First-principles data

tetragonal Ni2SbTi2 (P4/mbm, #127); r2SCAN; Vzz at the Ti nucleus: -4.42 ×10²¹ V/m²; Ti-site field-gradient asymmetry parameter: 0.81; absolute value of eQV_zz/h at the titanium nucleus: 26.4 MHz; highest-frequency Ti NQR line: 5.26 MHz; Vzz at the Ni nucleus: 2.68 ×10²¹ V/m²; Ni-site field-gradient asymmetry parameter: 0.61